Calculated properties

- Rb2KSc(BO3)2 (P-3m1): r2SCAN cell volume per atom 14.0 Å³/atom
- TiMoSi (P-62m): r2SCAN ΔE_f -0.60 eV atom⁻¹
- sodium hexafluoroniobate (#225): r2SCAN G 11 GPa, Young's modulus 29 GPa
- F6 Ta1 Tl1 (#225): HSE06 theoretical direct band gap 6.69 eV, mass per unit volume 3.81 g/cm^3, energy above the lowest-energy combination of other phases -72 meV/atom